Crystal, Symmetry, Functional, Resistivity ρ at 300 K [μΩ·cm]
Zr2GaSb3, P-4m2, DFT-PBEsol, 27.5
hexagonal WTi₂C₂Si, P6₃mc, DFT-r2SCAN, 29.1
cubic Al₇Ni, Fm3̄m, DFT-PBEsol, 10.1
tetragonal CuNi₂Ta, I4/mmm, DFT-PBEsol, 46.3